Calculated properties

HfTa2C3 (P63/mcm, No. 193); r2SCAN; bulk modulus 307 GPa
Li5W3O11(OH) (P-1, No. 2); r2SCAN; shear modulus 15 GPa; Young's modulus 40 GPa
LaWN3(010) slab (Pna21, No. 33); r2SCAN; surface energy 1.4 J/m2
MgPdAl6V8O32 (R3, No. 146); HSE06; computed band gap 3.2 eV